DFT results

When cleavage through a sheet of Hf on Ti sites in the (100) plane of TiN (Fm-3m) (Hf at 2.79 atoms per nm² = 1 per 4 primitive cells of the plane, no net charge, fracture between atomic planes spaced 2.12 Å, Ti+N-terminated on both sides) is calculated with PBEsol on rescaled r²SCAN geometries (remark: not checked against measurements), the change in the relaxed work of separation per Hf atom (its segregation energy from the crystal to the new surface, negative if it embrittles) is -0.39 eV, the relative change in the relaxed work of separation (from the pure crystal's) is -5.9 % and the relaxed work of separation (both faces together) is 2.80 J/m².